Calculated properties

barium copper scandium oxide (Ba3Cu3Sc4O12) (I4/mcm, #140), (100) surface, top layer 2 O, then Ba, from the bulk band edges / HSE / electron affinity: 2.60 eV
Sc3GaO6 (R-3), (21-34) surface, ending in Sc2O3 over Sc2Ga2O6, from the bulk band edges / r²SCAN / electron affinity: 1.40 eV